* BiTaF<sub>6</sub> (space group C2/m): r²SCAN+rVV10 D<sub>calc</sub> 6.58 g/cm³, signed distance to the hull of all other phases (positive above) 105 meV/atom, cohesive energy of the solid 4.98 eV/atom
* double perovskite Ba<sub>2</sub>ScNbO<sub>6</sub>: DFT-r2SCAN D<sub>calc</sub> 6.04 g/cm³, signed distance to the hull of all other phases (positive above) -88 meV/atom, cohesive energy of the solid 6.58 eV/atom
* silver niobate (AgNbO<sub>3</sub>) (space group Ima2): DFT-r2SCAN D<sub>calc</sub> 6.74 g/cm³, signed distance to the hull of all other phases (positive above) 17 meV/atom, cohesive energy of the solid 5.64 eV/atom; vs experiment: AgNbO3 (perovskite type): density 6.782 g/cm³ (X-ray cell volume)
* Cu3S4 (space group P-3m1): DFT-r2SCAN D<sub>calc</sub> 4.44 g/cm³, cohesive energy of the solid 3.55 eV/atom, density of states at the Fermi level 0.549 per eV per atom
* BeTeO<sub>4</sub> (space group C222<sub>1</sub>): DFT-r2SCAN D<sub>calc</sub> 3.98 g/cm³, cohesive energy of the solid 4.38 eV/atom
* AgBTe<sub>2</sub> (space group I-42d): r²SCAN+rVV10 D<sub>calc</sub> 6.49 g/cm³, signed distance to the hull of all other phases (positive above) 180 meV/atom, cohesive energy of the solid 3.47 eV/atom
* HfReOs (space group Imma): DFT-r2SCAN D<sub>calc</sub> 18.26 g/cm³, signed distance to the hull of all other phases (positive above) 140 meV/atom, cohesive energy of the solid 7.74 eV/atom, density of states at the Fermi level 0.81 per eV per atom
* AcHO (space group P4/nmm): DFT-r2SCAN D<sub>calc</sub> 7.43 g/cm³, signed distance to the hull of all other phases (positive above) -61 meV/atom, cohesive energy of the solid 5.26 eV/atom
* LiIr (space group P-6m2): DFT-r2SCAN D<sub>calc</sub> 12.48 g/cm³, cohesive energy of the solid 4.61 eV/atom, density of states at the Fermi level 0.54 per eV per atom
* PdGa<sub>2</sub>Al<sub>3</sub> (space group I4cm): DFT-r2SCAN D<sub>calc</sub> 5.40 g/cm³, signed distance to the hull of all other phases (positive above) 62 meV/atom, cohesive energy of the solid 3.72 eV/atom, density of states at the Fermi level 0.17 per eV per atom
* Sr<sub>4</sub>Ni<sub>2</sub>Ge (space group P-3m1): DFT-r2SCAN D<sub>calc</sub> 3.76 g/cm³, cohesive energy of the solid 3.14 eV/atom
* Y<sub>4</sub>CI<sub>5</sub> (space group C2/m): r²SCAN+rVV10 D<sub>calc</sub> 5.45 g/cm³, signed distance to the hull of all other phases (positive above) -12 meV/atom, cohesive energy of the solid 4.54 eV/atom, density of states at the Fermi level 0.43 per eV per atom
* LiBa(CO<sub>3</sub>)F (space group P-6): r²SCAN+rVV10 D<sub>calc</sub> 4.13 g/cm³, signed distance to the hull of all other phases (positive above) 43 meV/atom, cohesive energy of the solid 5.65 eV/atom
* LiScZrAl<sub>3</sub> (space group R-3m): DFT-r2SCAN D<sub>calc</sub> 3.47 g/cm³, cohesive energy of the solid 4.09 eV/atom, density of states at the Fermi level 0.489 per eV per atom
* AsBr5Cl4 (space group I-4, #82): rev-vdW-DF2 D<sub>calc</sub> 3.20 g/cm³
* MoFe<sub>2</sub>B<sub>4</sub> (space group Immm): DFT-r2SCAN D<sub>calc</sub> 7.11 g/cm³, signed distance to the hull of all other phases (positive above) 30 meV/atom, cohesive energy of the solid 5.99 eV/atom, density of states at the Fermi level 0.31 per eV per atom